r²SCAN+rVV10 gives carbon ditelluride (space group Cmce, #64) (at 4 GPa) a V/N of 25.4 Å³/atom.